{"compound": "KNaNbOF5", "space_group": "P4/nmm", "method": "DFT-r2SCAN", "bulk/shear modulus ratio": 2.63, "longitudinal sound velocity [km s⁻¹]": 4.21, "shear-wave speed cs [km s⁻¹]": 2.11, "Debye-averaged speed of sound [km s⁻¹]": 2.37, "Debye temperature (ΘD) [K]": 277, "κph,min [W/(m·K)]": 0.72}
{"compound": "OsBaK₂O₅", "space_group": "No. 71", "method": "DFT-HSE06", "theoretical minimum direct energy gap [eV]": 1.44}
{"compound": "GaKH₄", "space_group": "No. 137", "method": "DFT-r2SCAN", "conduction-band effective mass parallel to the ab plane [m0]": 0.46, "conduction-band effective mass along c [m0]": 0.63}
{"compound": "AuPO4", "space_group": "I-4", "method": "r2SCAN shifted to the HSE06 gap", "long-wavelength limit of the optical refractive index n∞": 2.06, "electronic dielectric constant": 4.25, "real refractive index (589 nm)": 2.16, "Δn(λ → ∞)": 0.404, "birefringence (λ = 589 nm)": 0.475, "Abbe number": 14}